ZrIrAuIn (F-43m) was studied in optB86b-vdW (remark: without LO-TO splitting), where its highest-frequency Γ mode without LO–TO splitting equals 162 cm⁻¹. cubic ordered Al₀.₇₅Ga₀.₂₅N (No. 221) was studied in r2SCAN, where its calculated density equals 5.025 g/cm3, its mean distance to the closest neighbouring atom equals 2.044 Å, its lattice parameter a equals 4.088 Å, its average distance from Al to its 6 nearest neighbors equals 2.044 Å and its average distance from Ga to its 6 nearest neighbors equals 2.044 Å.